Computed values

[r2SCAN] Ba2PtAs2 in C2/m, substitutional Te impurity at the As site (3-fold site), 1 of 12 replaced: lattice constant a = 12.21 Å, lattice constant b = 4.330 Å, lattice constant c = 11.80 Å, mean distance from the doped site to its 3 nearest neighbours = 2.726 Å, change in volume per atom = 1.615 %